Simulation summary

crystal & symmetry & system & method & remark & result \\
\hline
Mn on the Al site at the Σ3 (112)[1-10] symmetric tilt grain boundary of CsCl-type NiAl & - & solute coverage of 4.98 nm⁻² & PBEsol + Landauer transport & the same calculation in r2SCAN missed its lab check on pure metals' clean boundaries; what a magnetic solute adds depends strongly on the functional; may not be converged & solute-induced increase in specific grain boundary resistance 0.25 fΩ m²; area-specific resistance 0.531 fΩ m²; average electron reflection coefficient 35.8 %; ballistic Landauer conductance per unit area 0.6743 ×10¹⁵ S/m² \\
gas-phase reaction AlF3(NH3) → AlF3 + NH3 & - & - & a collision-limit estimate on ωB97M-V//PBE0-D3(BJ) & not checked against measurements & log10 of the upper limit to the high-pressure-limit rate constant (s⁻¹) at 200 °C -1.0; log10 of the upper limit to the high-pressure-limit rate constant (s⁻¹) at 300 °C 2.1; log10 of the upper limit to the high-pressure-limit rate constant (s⁻¹) at 400 °C 4.3 \\
HI* + O* → OH* + I* on the Si-terminated PtSi(011) surface (b < a < c) & - & - & harmonic transition-state theory on r2SCAN+rVV10//rev-vdW-DF2 & the same calculation in rev-vdW-DF2 missed its lab check on barriers; the surface itself rearranges & log10(kf/s⁻¹) at 200 °C, per site at unit coverages 11.9; log10(kf/s⁻¹) at 300 °C, per site at unit coverages 11.8; log10(kf/s⁻¹) at 400 °C, per site at unit coverages 11.7; log10(k_rev/s⁻¹) at 300 °C, per site at unit coverages -10.4 \\
β-Si3N4(0001) with 6.0 OH and 6.0 NH per nm² & - & reaction N-H* + Hf(OtBu)4 → N-Hf(OtBu)3* + tBuOH (Hf(OtBu)4 = tetrakis(tert-butoxo)hafnium), 1.50 nm² cell & r2SCAN+rVV10 & not checked against measurements; the slab has a lower form & net reaction energy with reactants and products at infinite separation -0.33 eV \\
hydrogen-terminated 4H-SiC(0001) with a single Si–H bond on every outermost Si atom & - & C atom (in C6H18HfN3; bonded to 3 H and N; one of 6 alike) of the adsorbed product of the step Si-H* + Hf(NMe2)4 → Si-Hf(NMe2)3* + HNMe2, coverage = 1.02/nm2 & PBEsol ΔSCF on r2SCAN+rVV10 geometries & its lab check passed, but had no case like this; the product may have lower forms & C 1s binding energy (referenced to the vacuum level of the adsorbate-free surface, calibrated to one measured line) 290.92 eV; C 1s CLS relative to the substrate component 2.76 eV \\
amorphous phase of In-Ga-Zn-O with 1:1:2 cation stoichiometry & - & O atom (bonded to 1 Ga and 2 Zn; to 1 Ga and 3 Zn without the defect; 1.61 Å from the defect) at interstitial H (charge +1; as a hydroxyl; nearest metals Zn at 2.2 Å, Zn at 2.4 Å, Zn at 2.5 Å, Ga at 2.5 Å and In at 2.7 Å) & LAK on r2SCAN geometries & such values missed their lab check; a learned potential made the glass & ¹⁷O quadrupole coupling C_Q (eQV_zz/h) 3.86 MHz \\
aqueous-phase Si-H cleavage reaction between NH3 and the Si(SiH3)3-H cluster representing silicon & - & 3 added explicit waters, c(etchant) = 1 mol/L, direct no-adduct path instead of the lowest path located & r2SCAN-D4/SMD//B3LYP-D4 & this method missed its lab check & overall free-energy barrier ΔG‡ (25 °C, largest climb from the reactants or any earlier minimum) 154.9 kJ/mol \\
B on Si's site with added H near the interface of amorphous SiO2 on amorphous InGaZnO4 (model 2) & - & 3.0 Å into the amorphous SiO2 from interface 1 & HSE06 & one site in one model; includes a wider rearrangement of the stack; not checked against measurements & hydrogen binding energy (positive when bound, relative to the free atom) for a midgap Fermi level in amorphous InGaZnO4 5.03 eV; binding energy of H relative to a free H atom (positive if bound), Fermi level at the CBM of amorphous InGaZnO4 3.71 eV \\
gaseous WO2(OiPr)2 & - & name: diisopropoxodioxotungsten & binary-encounter-Bethe (BEB) theory on Hartree-Fock orbitals with an ωB97M-V threshold & not checked against measurements; Hartree-Fock's electronic state may differ from DFT's & σ_max (total electron-impact ionization) 24.1 Å²; incident electron energy at maximum ionization cross section 86 eV \\
AgMo6S8 & R-3 & r2SCAN structure & r2SCAN + Boltzmann transport with a constant relaxation time & this method missed its lab check on Hall coefficients for a constant mean free path & ordinary RH (B ∥ a, B → 0, 295 K) -1.99 ×10⁻¹⁰ m³/C; low-field ordinary Hall coefficient RH at 295 K for B ∥ c -1.29 ×10⁻¹⁰ m³/C; orientationally averaged weak-field ordinary Hall coefficient at 295 K -1.75 ×10⁻¹⁰ m³/C \\
W substitution for Si at the (011) TB of C54 TiSi2 & - & A = 1.13 nm² per solute, unit cell set with c > b > a & PBEsol & not checked against measurements & segregation energy at the most stable site, relative to a substitutional site in bulk TiSi2 (negative = favorable segregation) -0.31 eV \\
free-standing ZrO2 slab (parent phase: polar orthorhombic Pca21, orientation: (001), cation layers: 8) & - & polar axis: c, cell area: 27 Å², adsorbed H2O: 2 per face, H⁺ moved from positive to negative face: 1 & HSE06 on r2SCAN+rVV10 geometries & not checked against measurements; sensitive to the arrangement of H; the k-mesh can miss a band edge & Eea relative to the bulk conduction-band edge (positively polarised face) 1.40 eV; electron affinity (EA) based on the bulk conduction band edge, on the face with negative polarisation charge 0.58 eV \\
fragmentation of surface-bound HI into adsorbed H and I atoms on the Ni-terminated (100) facet of δ-Ni2Si (Miller indices for b < a < c) & - & - & optB88-vdW//rev-vdW-DF2 & not checked against measurements & reaction energy for separately adsorbed reactants and products -1.43 eV \\
clean Co(0001) & - & inhibitor layer of acetic acid (bound by AcOH → C2H3O2* + ½ H2), 1.47 nm² supercell, coverage of 0.7 molecules/nm² & r2SCAN+rVV10 & - & mean interatomic distance of the O-Co bonds to the surface 2.06 Å; average total Bader charge of the largest chemisorbed fragment of a molecule -0.66 e; Δμz of the cell relative to the uninhibited surface, with z along the outward normal and positive meaning positive end outward 0.44 e Å \\
a-Ga-Zn-O (cation ratio Ga:Zn = 1:2) & - & Ga atom (bonded to 4 O; 3.93 Å from the defect) at an O vacancy holding two H (charge 0; as two H on metals; the missing O was bonded to 1 Ga and 3 Zn; nearest metals Zn at 1.6 Å, Ga at 1.9 Å, Zn at 1.9 Å, Zn at 3.0 Å and Zn at 3.2 Å) & HSE06 on r2SCAN geometries & such values missed their lab check; a learned potential made the glass & ⁷¹Ga quadrupolar coupling constant C_Q 31.2 MHz \\
reaction of H2O2 with Si(OH)(SiH3)2(SnH3) in water to give H2O and Si(OH)(SiH3)(SnH3)(OSiH3) & - & solutes in molecular (undissociated) form, 1 M in pure water, implicit solvation only & DLPNO-CCSD(T)/CBS//B3LYP-D4 plus ωB97M-V/SMD solvation & checked against only a few measurements & free energy of reaction ΔGr (T = 25 °C) -522.5 kJ/mol \\
fluorine-terminated bixbyite-type In2O3(111) with a F surface density of 3.4 nm⁻² & - & ligand transfer F* + BCl3 → Cl* + BFCl2, which hands Cl to a top In atom (originally bonded to 3 O and 3 F), 1.78 nm² slab cell & transition-state theory on HSE06-D3(BJ)//r2SCAN+rVV10 & r2SCAN+rVV10 missed its lab check on barriers; a higher saddle may lie on the way; a lower path may exist; the barrier may be largely the molecule's release from another site & lg(k/s⁻¹) at 150 °C, reactant already adsorbed -4.3; lg(k/s⁻¹) at 250 °C, reactant already adsorbed -0.9; lg(k/s⁻¹) at 350 °C, reactant already adsorbed 1.4 \\
gas-phase dissociation Ru(EtCp)(CO)2 → Ru(CO)2 + EtCp & - & - & r2SCAN-D4//ωB97X-D3(BJ) & not checked against measurements & BDE at 0 K 4.03 eV \\
a-In-Ga-O (cation ratio In:Ga = 1:1) & - & O atom (neighbours Ga at 1.89 Å (which has 4 O), In at 2.05 Å (4 O), In at 2.10 Å (5 O); 2.53 Å from the defect) at an O vacancy (charge +2; the missing O was bonded to 3 In and 1 Ga; nearest metals In at 2.2 Å, Ga at 2.3 Å, In at 2.5 Å, In at 2.6 Å and Ga at 3.8 Å) & LAK with a full core hole on r2SCAN geometries & such values missed their lab check; a learned potential made the glass & E_onset(with defect) − E_onset(without defect) for the same atom's O K-edge absorption -0.06 eV; O K-edge absorption centroid shift relative to the same atom without the defect -0.33 eV \\
a 5-atom Cu cluster on TiN(111), with a full layer of O in the places of the next N, and H on one O in three & - & lowest form found, unreacted with the surface & r2SCAN+rVV10 & this method missed its lab check; an idealized termination & energy per atom relative to the bulk metal 1.60 eV; E_bind per atom, free-atom reference (positive = stable) 2.54 eV; fragmentation energy, N → 3 + 2 atoms, both fragments adsorbed 1.89 eV \\
surface reaction BHCl_ads → BCl_ads + H_ads on single-crystal Cu(111) & - & - & harmonic transition-state theory on RPBE//rev-vdW-DF2 & - & log10 of the forward rate constant in s⁻¹ at 200 °C 10.0; log10 of the forward rate constant in s⁻¹ at 300 °C 10.6; log10 of the forward rate constant in s⁻¹ at 400 °C 10.9; log10(k_rev/s⁻¹) at 300 °C, per site at unit coverages 9.8 \\
unmodified α-Al2O3(0001) surface & - & ligand transfer O* + SiF4 → O-SiF3* + F*, which hands F to a top Al atom (originally bonded to 3 O), 1.37 nm² slab cell & r2SCAN+rVV10 & the saddle may be that of another motion & fluorine-aluminum distance in the transition-state geometry, for the bond that forms 1.66 Å; silicon-oxygen distance in the transition-state geometry, for the bond that forms 2.94 Å; r(Si-F) at the TS, bond broken 3.01 Å; ν_imag of the transition state (lower bound) 134 1/cm \\
decomposition step of surface-bound cyclic C(CH2CH3)CH2CH2CH2CH2CH to cyclic C(CH2CH3)CH2CH2CH2CHCH plus adsorbed H on Ru(10-15) & - & - & r2SCAN+rVV10//rev-vdW-DF2 & the same calculation in rev-vdW-DF2 missed its lab check & activation barrier relative to the adsorbed reactant 0.06 eV; transition-state energy referenced to the vapor-phase reactant -2.50 eV \\
the gas-phase dissociation IrOF3 → IrOF2 + F & - & - & PBE0-D3(BJ)//ωB97X-D3(BJ) & not checked against measurements & BDE at 0 K 2.83 eV \\
quartz (SiO2) & No. 154 & C_O–N_O complex, charge +1, C1 symmetry, local vibrational mode: the highest of 2, mainly a stretch of N-C & HSE06 at r2SCAN's lattice & its lab check passed, but had no case like this & wave number within the harmonic approximation 1458 1/cm \\
Ru substituting for Si at the Σ11 (113)[1-10] symmetric tilt grain boundary in fluorite CoSi2 & - & one solute atom per 0.94 nm² & RPBE & not checked against measurements; the fracture surfaces are metastable & Rice-Wang change in work of separation per solute atom, solute left in its as-cleaved position (negative if embrittling) 0.72 eV \\
a-HfO2 slab with 6.7 surface OH per nm² & - & reaction [C11H19O2]* + HfCp(NMe2)3 → NMe2* + [C11H19O2]Hf(C5H5)(NMe2)2* (HfCp(NMe2)3 = (cyclopentadienyl)tris(dimethylamido)hafnium) at a full inhibitor layer of 2,2,6,6-tetramethyl-3,5-heptanedione (enol) (bound by Hthd + OH* → C11H19O2* + H2O; 1.7 per nm²), less one molecule per cell,, in-plane cell area 1.19 nm² & optB88-vdW//r2SCAN+rVV10 & not checked against measurements; from a constrained structure, not a true saddle; one patch of a glass that a learned potential made & transition-state energy referenced to the reactants at infinite separation 1.28 eV; surface reaction barrier starting from the adsorbed state 2.72 eV \\
AlHI2(ads) on CoAl(110) with Al/Co termination & - & - & rev-vdW-DF2 & this method missed its lab check; an adsorbate has partly split; some starts fell apart, so it may be short-lived & binding energy to the surface (negative if bound) -3.48 eV; formation energy referenced to solid Al and gas-phase HI and H2 -4.90 eV \\
gaseous Al(SiMe3)Cl2 & - & name: dichloro(trimethylsilyl)aluminium & CCSD(T)//ωB97X-D3(BJ) & not checked against measurements & first vertical ionization energy 9.48 eV; adiabatic ionization energy 8.64 eV; vertical electron affinity 0.13 eV; adiabatic electron affinity 0.99 eV; vertical electron detachment energy of the anion 1.94 eV \\
oxygen vacancy near the a-ZrO2/a-Al2O3 interface & - & interface 2, depth 2.0 Å into a-Al2O3, CN(Al) = 3, CN(Zr) = 1 & HISS & one site in one model; a metastable level in HSE06; includes a wider rearrangement of the stack; not converged with the cell's size; a lower structure may be missing; the same calculation in HSE06 missed its lab check & defect level (+2/+1) above EV of a-ZrO2 5.18 eV \\
Si–N bond cleavage in the silicon nitride cluster model Si(OH)3-NHSiH3 by two HF molecules in aqueous solution & - & associative route in 1 M pre-associated etchant with 3 extra explicit solvent waters & PBE0-D3(BJ)/SMD//B3LYP-D4 & this method missed its lab check & free energy of the pre-reaction complex with respect to the isolated reactants at 25 °C 15.9 kJ/mol; G_rel of the Si–F bond-forming, H-transfer transition state TS1 (25 °C, zero at separated reactants) 38.1 kJ/mol; ΔG(separated reactants → intermediate adduct) at 25 °C -3.5 kJ/mol; relative free energy of TS2 at 25 °C (Si-N cleavage, separated reactants taken as zero) 4.9 kJ/mol; relative free energy of the product complex (PC) at 25 °C, with the sum of the isolated reactants set to zero -49.1 kJ/mol \\
Ge & - & Sn_Ge–H_i complex, net spin moment: 1 μB for charge 0, 0 μB for charge -1 & r2SCAN & one charge is never the lowest (negative U); such energies were too low in their lab check & Eem^vert (e⁻ capture, initial q = 0) 0.25 eV; vertical photoionisation energy for electron release from charge state -1 0.40 eV; vertical photoionization energy for hole emission from charge state 0 0.19 eV \\